Compound, Functional, Remark, Enthalpy barrier at 298 K with respect to the free reactants on the singlet potential energy surface [kJ mol⁻¹]
gas-phase conversion of VOCl3 to VO(CH3O)Cl2 via protonolysis by CH3OH with release of HCl, PW6B95-D3(BJ)//ωB97X-D3(BJ), the same calculation in ωB97M-V missed its lab check on activation energies, 37.4
gas-phase ligand-exchange reaction SiH2ClCH3 + AlH3 → SiH3Cl + AlH2(CH3), PBE0-D3(BJ)//ωB97X-D3(BJ), not checked against measurements, 61.5